First-principles data

We ran r²SCAN on C on Al's site next to Ca on Al's site in α-Al2O3 (R-3c) (in its lowest form at each charge) (remark: the supercell may bias an open shell's anisotropy; not checked against measurements) and found that its lowest principal value of the force dipole tensor at defect charge q = -1, Fermi level at the top of the valence band (positive when it dilates the crystal) is 9.5 eV, its middle eigenvalue of the elastic dipole tensor, charge state -1, E_F at the valence band maximum (positive for lattice expansion) is 23.7 eV and its maximum eigenvalue of the elastic dipole tensor P_ij for q = -1 and E_F = E_VBM (positive = expansive) is 37.1 eV.
When Ca on the Sn site (CaSn) in rutile tin dioxide (P4₂/mnm) (lowest-energy configuration for each charge state) is calculated with HSE (remark: the supercell may bias an open shell's anisotropy; not checked against measurements), the lowest principal value of the force dipole tensor at defect charge q = -1, Fermi level at the top of the valence band (positive when it dilates the crystal) is 15.3 eV, the middle eigenvalue of the elastic dipole tensor, charge state -1, E_F at the valence band maximum (positive for lattice expansion) is 15.6 eV and the maximum eigenvalue of the elastic dipole tensor P_ij for q = -1 and E_F = E_VBM (positive = expansive) is 18.3 eV.
We ran DD-r²SCAN on a vacancy–Y defect pair (VO–YHf) in monoclinic hafnium oxide (lowest-energy configuration for each charge state) (remark: the supercell may bias an open shell's anisotropy; not checked against measurements) and found that its minimum principal component of the elastic dipole tensor for q = 0 (positive = expansive) is 4.2 eV, its middle principal value of the elastic dipole tensor P_ij at q = 0 (positive = expands the crystal) is 5.0 eV and its elastic dipole tensor, max. principal value (q = 0, > 0 for expansion) is 8.7 eV.
When a Zn–Pt defect pair (ZnSi–PtSi) in diamond cubic silicon (lowest-energy configuration for each charge state) is calculated with r²SCAN, the lowest principal value of the force dipole tensor at defect charge q = -1, Fermi level at the top of the valence band (positive when it dilates the crystal) is -4.8 eV, the middle eigenvalue of the elastic dipole tensor, charge state -1, E_F at the valence band maximum (positive for lattice expansion) is -1.7 eV and the maximum eigenvalue of the elastic dipole tensor P_ij for q = -1 and E_F = E_VBM (positive = expansive) is 6.1 eV.
When Pt on the Ga site (PtGa) in zincblende gallium arsenide (F4̄3m) (lowest-energy configuration for each charge state) is calculated with DD-r²SCAN (remark: the spin is unsure), the lowest principal value of the force dipole tensor at defect charge q = +1, Fermi level at the top of the valence band (positive when it dilates the crystal) is -3.5 eV, the middle eigenvalue of the elastic dipole tensor, charge state +1, E_F at the valence band maximum (positive for lattice expansion) is -3.5 eV and the maximum eigenvalue of the elastic dipole tensor P_ij for q = +1 and E_F = E_VBM (positive = expansive) is 6.4 eV.
When vanadium on the Al site in rhombohedral lanthanum aluminate (lowest-energy configuration for each charge state) is calculated with DD-r²SCAN (remark: rough, as the host's stress is far from linear; the supercell may bias an open shell's anisotropy; not checked against measurements), the lowest principal value of the force dipole tensor at defect charge q = +1, Fermi level at the top of the valence band (positive when it dilates the crystal) is 3.4 eV, the middle eigenvalue of the elastic dipole tensor, charge state +1, E_F at the valence band maximum (positive for lattice expansion) is 4.5 eV and the maximum eigenvalue of the elastic dipole tensor P_ij for q = +1 and E_F = E_VBM (positive = expansive) is 5.6 eV.
We ran DD-r²SCAN on C on O's site next to Y on Hf's site in HfZrO4 (Pc) (an ordered alloy, in its lowest form at each charge) (remark: not checked against measurements) and found that its lowest principal value of the force dipole tensor at defect charge q = +1, Fermi level at the top of the valence band (positive when it dilates the crystal) is 8.3 eV, its middle eigenvalue of the elastic dipole tensor, charge state +1, E_F at the valence band maximum (positive for lattice expansion) is 16.4 eV and its maximum eigenvalue of the elastic dipole tensor P_ij for q = +1 and E_F = E_VBM (positive = expansive) is 23.7 eV.
We ran DD-r²SCAN on a N–Mg defect pair (NC–MgSi) in 4H-silicon carbide (lowest-energy configuration for each charge state) (remark: not checked against measurements) and found that its lowest principal value of the force dipole tensor at defect charge q = +1, Fermi level at the top of the valence band (positive when it dilates the crystal) is -0.6 eV, its middle eigenvalue of the elastic dipole tensor, charge state +1, E_F at the valence band maximum (positive for lattice expansion) is 5.4 eV and its maximum eigenvalue of the elastic dipole tensor P_ij for q = +1 and E_F = E_VBM (positive = expansive) is 13.9 eV.
We ran DD-r²SCAN on Al on Ge's site next to Bi on Ge's site in diamond-cubic Ge (Fd-3m) (in its lowest form at each charge) and found that its minimum principal component of the elastic dipole tensor for q = 0 (positive = expansive) is 7.9 eV, its middle principal value of the elastic dipole tensor P_ij at q = 0 (positive = expands the crystal) is 8.5 eV and its elastic dipole tensor, max. principal value (q = 0, > 0 for expansion) is 8.5 eV.
We ran HSE on Mg on Ge's site in alpha-quartz GeO2 (P3121) (in its lowest form at each charge) (remark: a doubtful state; not checked against measurements) and found that its minimum principal component of the elastic dipole tensor for q = 0 (positive = expansive) is -11.6 eV, its middle principal value of the elastic dipole tensor P_ij at q = 0 (positive = expands the crystal) is -1.6 eV and its elastic dipole tensor, max. principal value (q = 0, > 0 for expansion) is 11.2 eV.
We ran DD-r²SCAN on C on Si's site next to Mg on Si's site in beta-Si3N4 (P63/m) (in its lowest form at each charge) (remark: not checked against measurements) and found that its lowest principal value of the force dipole tensor at defect charge q = -2, Fermi level at the top of the valence band (positive when it dilates the crystal) is 0.6 eV, its middle eigenvalue of the elastic dipole tensor, charge state -2, E_F at the valence band maximum (positive for lattice expansion) is 4.4 eV and its maximum eigenvalue of the elastic dipole tensor P_ij for q = -2 and E_F = E_VBM (positive = expansive) is 20.3 eV.
We ran HSE on Be on B's site next to Mg on B's site in BN (F-43m) (in its lowest form at each charge) (remark: not checked against measurements) and found that its lowest principal value of the force dipole tensor at defect charge q = -1, Fermi level at the top of the valence band (positive when it dilates the crystal) is 23.8 eV, its middle eigenvalue of the elastic dipole tensor, charge state -1, E_F at the valence band maximum (positive for lattice expansion) is 35.2 eV and its maximum eigenvalue of the elastic dipole tensor P_ij for q = -1 and E_F = E_VBM (positive = expansive) is 35.2 eV.